DFT results

Task: estimate the ωB97X-D3(BJ) result for gaseous SiH3(OMe) (name: methoxysilane).
Answer: largest H-Si-O angle 111 degrees